DFT results

CdHg2SSe2 (100) (Cmc21) (slab thickness = 12.8 Å) was studied in HSE06 hybrid DFT, where its computed band gap equals 1.53 eV.
ZrTi6Sn4 (R-3m) was studied in r2SCAN meta-GGA, where its formation energy from the elements equals -0.44 eV atom⁻¹.
Within DFT-LDA, a Sb_S center (6-fold site) in CsAgS3 (C2/c) (1-in-24 replacement) is found to have a total magnetization of the cell of 1 Bohr magnetons and a max. atomic spin moment ms of 0.626 Bohr magnetons.
HfNbCSn (10-10) (P63mc) (slab thickness = 8.4 Å) was studied in HSE06 hybrid DFT, where its work function Φ equals 3.80 eV.
FeNiCu2 (P4mm) was studied in EAM (force field), where its mean atomic volume equals 11.6 A^3/atom.
Within BEEF-vdW, BaSr4O5 (010) (C2/m) (slab thickness = 7.3 Å) is found to have a computed band gap of 1.35 eV.
The (001) surface of Pt8Ni (I4/mmm) (5.8 Å film) was studied in r2SCAN meta-GGA, where its surface formation energy equals 2.11 J m⁻².
Within HSE06 hybrid DFT, the (100) surface of PdZn3 (I4/mmm) (5.7 Å film) is found to have a computed band gap of 0.00 eV.
A neutral V_In center in Sr2LaInTe4 (P2/m) (supercell size: 32 atoms, reference: pure elements) was studied in r2SCAN meta-GGA, where its E_f equals 0.55 eV.
Ni substituting for Pt in HfRhPtZn (I-4m2) (1 in 8) was studied in r2SCAN meta-GGA, where its substitution energy E_sub equals 1.37 eV.
Within r2SCAN+SOC, a N_O center (site 4 of 4) in Ba3TaSn2O9 (P4/mmm) (1-in-18 replacement) is found to have a mean density of states in a window of roughly ±0.4 eV centred on EF of 0.045 states/eV per atom.
A nanosheet of Hf2VSe3Te3 (Cm) (2 layers thick) was studied in r2SCAN+D3(BJ) (remark: doubtful), where its work function Φ equals 5.48 eV.
Within HSE06 hybrid DFT, Ba2NH (barium nitride hydride) (R3m) is found to have a computed largest spacing between adjacent energy levels near the Fermi level of 2.341 eV and a computed E_gap (HOMO-LUMO) of 2.341 eV.
Mo2As3 (C2/m) was studied in HSE06 hybrid DFT, where its mean density of states in a window of roughly ±0.4 eV centred on EF equals 0.291 states/eV per atom.
A S_Te center (site 1 of 2) in Pb5HgTe6 (C2/m) (1-in-24 replacement) was studied in GAM, where its computed E_gap (HOMO-LUMO) equals 0.018 eV.
Within r2SCAN meta-GGA, TaRuRhGa (100) (I-4m2) (slab thickness = 8.2 Å) is found to have a mean density of states in a window of roughly ±0.2 eV centred on EF of 0.689 states/eV per atom.
Nb substituting for Ta in Ta2Pt3S2Se8 (P-1) (1 in 4) was studied in rVV10, where its mean density of states in a window of roughly ±0.4 eV centred on EF equals 0.347 states/eV per atom.
Within vdW-DF3-opt1, MgZr (110) (P4/nmm) (slab thickness = 10.8 Å) is found to have a mean density of states in a window of roughly ±0.2 eV centred on EF of 1.144 states/eV per atom.
Within GGA-PBEsol, SrPt4Ga2 (P42/mnm) is found to have a K0 of 160 GPa.
A nanosheet of Po2Bi2S (R-3m) (number of layers: 1) was studied in rev-vdW-DF2, where its formation energy from the elements equals -0.19 eV atom⁻¹.
Ti5Ta (10-10) (P-62m) (slab thickness = 4.3 Å) was studied in HSE06 hybrid DFT, where its work function Φ equals 3.24 eV.
A sheet of W3S4Te2 (Cm) (1 layer) was studied in r2SCAN+D3(BJ), where its formation energy from the elements equals -0.56 eV atom⁻¹.
BiAlTe3 (110) (P21/m) (slab thickness = 11.1 Å) was studied in r2SCAN+D3(BJ)-ATM, where its ionization potential (IP) equals 5.63 eV.
Within optB88-vdW, a neutral V_Nb center in NbSi7C8 (P-4m2) (supercell size: 64 atoms, reference: pure elements) (remark: doubtful: it includes the strain energy of another functional's geometry) is found to have an E_f of 2.11 eV.
Within r2SCAN+rVV10+SOC, PdAuAg4 (C2/m) is found to have a mean density of states in a window of roughly ±0.4 eV centred on EF of 0.276 states/eV per atom.
Within MACE-MPA-0 (machine-learned potential), Rh3CuGa4 (I4/mmm) (remark: doubtful: it relaxed to a cell whose proportions differ from the given one's by over 8%) is found to have a mean atomic volume of 13.9 A^3/atom.
Within WC, MgNi5 (Cmmm) (remark: doubtful: it includes the strain energy of another functional's geometry) is found to have a formation energy from the elements of -0.02 eV atom⁻¹.
Mn2ZrGe2 (I4/mmm) was studied in r2SCAN meta-GGA, where its mean density of states in a window of roughly ±0.2 eV centred on EF equals 0.471 states/eV per atom, its spin polarization ratio near the Fermi energy equals 3.34 % and its max. atomic spin moment ms equals 2.708 Bohr magnetons.
Within r2SCAN+D3(BJ), a P_C center in Sc2C (discandium carbide) (P-3m1) (1-in-9 replacement) is found to have a mean density of states in a window of roughly ±0.4 eV centred on EF of 0.755 states/eV per atom.
A neutral H vacancy (site 1 of 2) in Rb2SiH5F (I4mm) (36-atom cell, from the pure elements) was studied in GGA-PBEsol, where its E_f equals 1.49 eV.
Within r2SCAN+D3(BJ)-ATM, a neutral V_Ga center (site 3 of 3) in Ca2ZnGa4Al3 (P-4m2) (30-site supercell) is found to have a mean density of states in a window of roughly ±0.4 eV centred on EF of 0.254 states/eV per atom.
Within HISS, Sc5SiTe5 (C2/m) is found to have a computed band gap of 0.00 eV.